GGA-PBEsol run on STe3Zn4 (space group P-43m, cubic) finished: formation energy from the elements = -0.5 eV per atom
MGGAC run on palladium boride Pd2B (space group Pnnm, orthorhombic) finished: density of states N(E) averaged over approximately EF ± 0.2 eV = 0.265 states/eV per atom
r²SCAN run on indium bismuth oxide In2BiO5 (space group C2/c, monoclinic), chlorine dopant on an oxygen site (next to 2 Bi and 2 In), site fraction 1/20 finished: substitution energy E_sub = 0.9 eV
r²SCAN run on Ca4Al3GaAs4O4 (space group Cm) finished: volume per atom = 19 Å³/atom
MACE-MPA-0 (machine-learned potential) run on iron silicide FeSi2 (space group Cmce, orthorhombic), beryllium dopant on a silicon site (site 2 of 2), site fraction 1/16 finished: substitution energy E_sub = 0.6 eV
LDA run on CoPt3Ni4 intermetallic (space group P4/mmm, tetragonal), iron dopant on a platinum site (site 1 of 2), x_Fe = 8.33% finished: density of states N(E) averaged over approximately EF ± 0.4 eV = 1.396 states/eV per atom, near-EF spin polarization = -36.43 %, total spin moment ms of the cell = 21.36 μ_B, largest single-site spin moment (m_max) = 2.937 μ_B
HSE06 run on barium zirconium nitride BaZrN2, thin film exposing the (100) face, ~10 Å thick, outermost Ba replaced by Pb finished: calculated smallest direct gap = 2.254 eV
HSE06 run on GeIn2Te (space group I-42d, tetragonal), (110) face, d_slab = 9.0 Å finished: ionisation energy = 4.9 eV
PET-MAD-S 1.6 (machine-learned potential) run on TaPd3 intermetallic (space group P21/m, monoclinic) (remark: without LO-TO splitting) finished: highest Γ-point phonon frequency = 220 cm^-1
HSE06 run on magnesium iridium silicide Mg2IrSi2 (space group P4/mbm, tetragonal), neutral silicon-on-magnesium antisite, 40-atom supercell finished: density of states N(E) averaged over approximately EF ± 0.4 eV = 0.148 states/eV per atom
HSE06 run on InSnBi intermetallic (space group I4mm, tetragonal), (100) face, d_slab = 7.2 Å finished: workfunction = 3.8 eV
r2SCAN+rVV10 run on MgHf2Ni2 intermetallic (space group P4/mbm, tetragonal), (100) face, d_slab = 14.4 Å finished: workfunction = 3.9 eV
r²SCAN run on L12 Ag3In, (111) face, d_slab = 7.2 Å finished: mean nearest-neighbour (NN) spacing = 2.939 Å, vertical distance between the film's topmost and bottommost nuclei = 5.231 Å, shortest nearest-neighbor distance = 2.930 Å
r²SCAN run on SrMgZnGe2 (space group I-4m2), (100) surface, 8.8 Å film finished: workfunction = 3.3 eV
r²SCAN run on titanium niobium nickel silicide TiNbNi2Si4 (space group P4mm, tetragonal), neutral nickel vacancy defect, 32-atom supercell finished: density of states N(E) averaged over approximately EF ± 0.4 eV = 0.510 states/eV per atom, near-EF spin polarization = -3.30 %, total spin moment ms of the cell = 2.797 μ_B, largest single-site spin moment (m_max) = 0.443 μ_B
GGA-PBEsol run on Ca2CoNiN2 (space group Pmmm), Ir substituting for Co, 1 in 4 (remark: doubtful) finished: substitution energy E_sub = -0.1 eV
HISS run on calcium platinum germanide Ca2PtGe2 (space group C2/m, monoclinic), neutral calcium vacancy defect (11-fold site), 30-atom supercell finished: density of states N(E) averaged over approximately EF ± 0.4 eV = 0.353 states/eV per atom
HSE06 run on LaPdCuSn2 intermetallic (space group P4/nmm, tetragonal), (100) face, d_slab = 6.7 Å finished: workfunction = 4.0 eV
N12 run on Ba2MgCu2 intermetallic (space group P4/mbm, tetragonal), neutral barium vacancy defect, 40 atoms per supercell, pure elements as reference (remark: doubtful: it includes the strain energy of another functional's geometry) finished: E_f = 2.3 eV
r²SCAN run on strontium palladium antimonide SrPd2Sb (space group Pnma, orthorhombic), (100) face, d_slab = 3.9 Å finished: surface energy γ = 0.9 J/m²
HSE06+D3(BJ) run on STeTi (space group P2/m, monoclinic), nanosheet, N = 2 layers finished: density of states N(E) averaged over approximately EF ± 0.2 eV = 0.132 states/eV per atom
rev-vdW-DF2 run on Cl4NaOOs (space group C2/m, monoclinic), nanosheet, 1L nanosheet finished: density of states N(E) averaged over approximately EF ± 0.2 eV = 0.759 states/eV per atom
GGA-PBEsol run on Ba2PdGa2 intermetallic, thin film exposing the (001) face, about 11 Å thick, orientation given in the ordered crystal's axes, with indium in place of the outermost gallium finished: density of states N(E) averaged over approximately EF ± 0.2 eV = 0.840 states/eV per atom
r2SCAN0 run on SrLaAgS2Te (space group Cmcm), neutral S-on-Ag antisite, 36-atom cell finished: calculated maximum gap around the Fermi energy = 1.381 eV, total spin moment ms of the cell = 1 μ_B, largest single-site spin moment (m_max) = 0.229 μ_B